Within r²SCAN+rVV10, CsScSnSe3 (Cmcm) (anion: Se) is found to have a hydrolysis reaction energy ΔE for H2Se generation of -0.54 eV per H₂O.
orthorhombic Au2ICl (Amm2) was studied in HSE, where its computed band gap Eg equals 2.51 eV.
Within r²SCAN+U, KCoIO6 (Ama2) (remark: the magnetic order is undecided) is found to have a magnetic moment of 0.11 Bohr magnetons per atom.
orthorhombic SbBr3 (antimony tribromide) (Pnma) was studied in r²SCAN+D4, where its magnetic moment equals 0.00 Bohr magnetons per atom.
CuCr2O7 (Cmcm) was studied in r²SCAN+U, where its theoretical specific capacity for lithium insertion equals 94 mAh/g and its average Li intercalation voltage equals 3.71 V.
Within r²SCAN+U, SrMnIrO6 (P312) is found to have a volumetric mass density of 5.97 g cm⁻³ and an E_hull (compound itself excluded from the hull) of -39 meV/atom.
Within HSE, Cs4IBr3 (Im-3m) is found to have a computed band gap Eg of 5.33 eV.
Within GGA-PBE, tetragonal TlLa2Ge2 (P4/mbm) is found to have a V/N of 27.4 Å3/atom.
orthorhombic Y2BaS4 (Cmcm) was studied in HSE, where its computed smallest direct band-gap energy Eg,dir equals 2.45 eV.
tetragonal CoSr3O5 (I4/mcm) was studied in r²SCAN, where its volumetric mass density equals 5.06 g cm⁻³, its E_hull (compound itself excluded from the hull) equals 12 meV/atom and its cohesive energy Ec equals 5.14 eV/atom.
ZnMnFe4O8 (F-43m) was studied in PBEsol+DMFT at 600 K, paramagnetic, where its largest single-axis instantaneous local moment from dynamical mean-field theory equals 4.79 μB, its largest long-lived local moment of the paramagnet along a single axis from dynamical mean-field theory equals 4.8 μB and its paramagnetic DFT+DMFT gap equals 4.4 eV.
tetragonal Ni2MnVSb2 (I-42d) was studied in r²SCAN, where its E_form equals -0.32 eV/atom.
Within r²SCAN+rVV10, monoclinic Ba2Fe2O5 (dibarium ferrite) (C2) is found to have a V/N of 15.8 Å3/atom.
Within r²SCAN, tetragonal AlSc2Si2 (P4/mbm) is found to have an E_form of -0.74 eV/atom.
orthorhombic Tm2CaBaO5 (Cmcm) was studied in GGA-PBE, where its E_form equals -3.22 eV/atom.
Within r²SCAN, LiCoMnO4 (Imma) is found to have a volumetric mass density of 4.76 g cm⁻³, an E_hull (compound itself excluded from the hull) of -46 meV/atom and a cohesive energy Ec of 4.91 eV/atom.